We ran MEAM (force field) on orthorhombic PtCu (Cmmm) (at 12 GPa) and found that its enthalpy per atom referenced to the CsCl-type polymorph is 30.86 meV atom⁻¹.